Simulation summary

Compound, Case, Method, Remark, Core-level In 3d binding-energy shift (relative to its element's mean in the defect-free film) [eV]
amorphous In-Ga oxide (In:Ga = 1:5), "In atom (with a share of the trapped electrons; neighbours O at 2.19, 2.22, 2.32 and 2.33 Å; nearest metal Ga at 2.78 Å; 2.63 Å from the defect) at interstitial H (charge -1; as a hydroxyl; nearest metals Ga at 2.4 Å, In at 2.6 Å, Ga at 2.7 Å, Ga at 2.9 Å and Ga at 2.9 Å)", r²SCAN ΔSCF, "not checked against measurements; a learned potential made the glass; metals trap two of the electrons, and in HSE06 such forms are almost never as stable as charge +1; without the cell's charged background, about 0.2 eV higher per unit of positive charge", -0.54